1. film of HfC (100) (Fm-3m) on NaTmS2 (0001) (R-3m): r2SCAN+rVV10 (remark: this method failed a lab check: work of separation) work of separation 0.49 J/m^2
2. film of Ni2Si (101) (Pnma) on CaSnO3 (10-14) (R-3): r2SCAN+rVV10 (remark: this method failed a lab check: work of separation) work of separation 1.69 J/m^2
3. film of AgIn5Se8 (001) (P-42m) on InGaP2 (100) (P-4m2) [zincblende (110)]: r2SCAN+rVV10 work of separation 0.39 J/m^2, minimum interfacial distance 2.43 Å, interfacial dipole 0.23 eV
4. film of IrSi (101) (Pnma) on Co (111) (Fm-3m): r2SCAN+rVV10 work of separation 4.24 J/m^2, minimum interfacial distance 2.20 Å, ΔΦ (film relative to the substrate) 0.08 eV
5. Im-3m Ta(110) on P-3m1 TiTe2(0001): r2SCAN+rVV10 work of separation 1.87 J/m^2, minimum interfacial distance 2.76 Å, ΔΦ (film relative to the substrate) -0.05 eV
6. film of Bi3Se4 (0001) (R-3m) on Zr2InN (0001) (P6_3/mmc): r2SCAN+rVV10 work of separation 3.60 J/m^2, minimum interfacial distance 2.64 Å, ΔΦ (film relative to the substrate) 0.17 eV
7. I4mm Pb2ZrTiO6(110) [perovskite (100)] on Fdd2 Sr3P4(110): r2SCAN+rVV10 work of separation 1.17 J/m^2, minimum interfacial distance 2.39 Å, interfacial dipole 0.09 eV
8. film of TaN (10-11) (P-6m2) on Ag2BaS2 (0001) (P-3m1): r2SCAN+rVV10 (remark: this method failed a lab check: work of separation) work of separation 2.42 J/m^2